First-principles data

Q: What does r2SCAN give for Zn5Se4S (R3m) (temperature: 900, carriers: holes, doping: 19)?
A: The μh (AMSET, 900 K, second-best axis) is 8 cm²/(V s), the relative contribution of polar optical phonons to hole scattering in the pure crystal at 900 K is 96 %, the Fröhlich scattering rate for holes in the pristine material at 900 K is 244.8 per ps, the AMSET-calculated mobility at 900 K for a hole concentration of 10¹⁹ cm⁻³ is 5 cm²/(V s), the p-type conductivity at p = 10¹⁹ cm⁻³ and 900 K (AMSET) is 8 S/cm and the (S²σ)_max for hole doping along the highest-PF axis (AMSET, T = 900 K) is 12.7 μW/(cm K²).